magnesium oxide (MgO) in Fm3̄m, No. 225, primary knock-on oxygen atom, bonded to 6 Mg, 184-atom cell at 0 K, kicked along [-0.73 -0.14 -1], 37° from pointing at a bonded neighbour, on a line that passes 0.6 Å from the O atom 2.9 Å ahead, one trajectory after a recoil of 27.1 eV
functional: r2SCAN molecular dynamics
residual Mg vacancy count: 0.00
residual O vacancy count: 1
number of surviving interstitials, off-site atoms and antisites: 2
like-atom replacement count: 0.00
final PKA distance d_final from its starting site: 3.0 Å